According to r²SCAN, a cobalt-for-magnesium substitution (CoMg) in CaTi2O4-type magnesium aluminate (1 in 6) has a computed widest gap in the density of states around EF of 2.217 eV and a computed energy separation between the highest filled and lowest empty states of 2.217 eV.

At the r2SCAN+SOC level, a phosphorus-for-germanium substitution (PGe) in Rb2CdGe (space group Cmcm, orthorhombic) (1 in 8) (remark: doubtful: it includes the strain energy of another functional's geometry) shows a substitutional energy of -0.54 eV.

At the mBEEF level, ScHfZr2 (space group P4/mmm, tetragonal) shows an average DOS within approximately ±0.4 eV of the Fermi level of 1.393 states/eV per atom.

According to SevenNet-0 (machine-learned potential), a niobium-for-tantalum substitution (Nb_Ta) in Ta2V2C3 (space group P-1, triclinic) (1 in 10) has a substitutional energy of 0.17 eV.

At the r2SCAN+SOC level, the (11-20) surface of Y5N (space group R-3m) (3.5 Å film) (remark: doubtful: it includes the strain energy of another functional's geometry) shows a surface energy per unit area of 1.13 J/m2.

At the GW (G0W0@r2SCAN) level, Se substituting for V in CaV2O6 (space group C2/m) (1 in 6) shows a computed energy separation between the highest filled and lowest empty states of 1.889 eV.

According to WC, Rh4Al (space group I4/m, tetragonal) has an average DOS within approximately ±0.4 eV of the Fermi level of 0.964 states/eV per atom.

According to r²SCAN, an yttrium-for-scandium substitution (YSc) in Sc2IrAl (space group Fm-3m, cubic) (1 in 16) has an average DOS within approximately ±0.4 eV of the Fermi level of 0.377 states/eV per atom.